Computed values

We ran linear response in PBEsol on PaP (Fm-3m) and found that its λ is 0.07.